First-principles data

With DFT (r2SCAN), we obtain for Ga on the Mg site in MgNi<sub>2</sub>O<sub>4</sub> in I4<sub>1</sub>/amd, no. 141 (1 out of 4) a substitution energy of 1.12 eV.